DFT results

interstitial H near the interface of Al2O3 on cation-terminated In0.5Ga0.5As(001), 0.1 Å into the amorphous Al2O3 from interface 1, the upper cation-terminated (001) face of In0.5Ga0.5As against Al2O3, bonded to 1 O at charge +1, bonded to 1 O at charge -1, Fermi level at the VBM of In0.5Ga0.5As, against H2 molecules | DFT-HSE06 (remark: one site in one model; its depth differs with its charge; not checked against measurements) | formation energy (charge +1) -0.79 eV
Hf(CH3) adsorbed on the Si-terminated HfSi(210) surface (b < c < a) | optB88-vdW//rev-vdW-DF2 (remark: the same calculation in rev-vdW-DF2 missed its lab check) | formation energy (against Hf(s), CH4(g) and H2(g)) 0.92 eV
OCFO/Ir(100) | rev-vdW-DF2 (remark: this method missed its lab check) | formation energy (against H2O(g), CH4(g), HF(g) and H2(g)) 1.52 eV
vacant oxygen site near the boundary between amorphous Al2O3 and the (-201) face of β-phase Ga2O3, 1.1 Å into the β-Ga2O3 from interface 1, at a site bonded to 3 Ga, Fermi level at the VBM of β-Ga2O3, against O2 molecules | DFT-r2SCAN (remark: one site in one model; not converged with the cell's size; not checked against measurements) | formation energy (charge +2) 1.50 eV
N(ads) on Mo(110) with an existing C6H6 coverage of 1.7 nm⁻², supercell area of 1.75 nm² | r²SCAN+rVV10//rev-vdW-DF2 (remark: the same calculation in rev-vdW-DF2 missed its lab check on clean surfaces) | formation energy (against NH3(g) and H2(g)) -1.05 eV
Al(EtCp)I adsorbed on Al-terminated NiAl(100) | optB88-vdW//rev-vdW-DF2 (remark: the same calculation in rev-vdW-DF2 missed its lab check; an adsorbate's ring lies on the surface, and has nearly left its metal) | formation energy (against Al(s), CH4(g), HI(g) and H2(g)) 3.09 eV
CH2 adsorbed on Ru(0001) precovered with 1.3 dmpd per nm², 1.59 nm² cell, dmpd: 2,4-dimethylpentadienyl | optB88-vdW//rev-vdW-DF2 (remark: the same calculation in rev-vdW-DF2 missed its lab check on clean surfaces) | formation energy (against CH4(g) and H2(g)) 0.50 eV
N_O in amorphous Ga-Zn oxide (Ga:Zn = 1:2), where the host O had bonds of 1.77 Å to Ga and 1.90 and 1.96 Å to Zn, Fermi level at the bottom of the conduction band, with respect to 1/2 N2 and 1/2 O2 | DFT-r2SCAN (remark: a learned potential made the glass; not checked against measurements, and a related check on crystals missed; one site in one model) | formation energy (charge +1) 5.27 eV | formation energy (charge -1) 4.01 eV